DFT results

[r2SCAN] H/Si0.5Ge0.5(100)-(2×1) at a coverage of 1 H per dimer atom, recoil ejection of GeH from the surface, kick along the outward normal to the group GeH as a whole, which has 2 Ge-Ge and 1 Ge-Si bonds to the surface and whose Ge lies 1.45 Å below the highest atom, 1.22 nm² cell at 0 K (remark: Bader's method divides the host's own bonds unreliably): net atomic charge from Bader analysis of the Ge atom about to be kicked = 0.20 e, average Bader charge on the bonded Ge neighbours prior to recoil = -0.21 e, average Bader charge on the bonded Si neighbours prior to recoil = 0.81 e